Computed values

We ran PBE0@PBE on AgCl₂Na (P4/mmm) (+1.6% (110) biaxial strain) and found that its computed smallest direct gap is 5.521 eV.
When Y2ScAlO6 (P4/mmm) (on the lattice of La2ScAlO6) is calculated with hybrid DFT (HSE06), the computed smallest direct gap is 3.970 eV.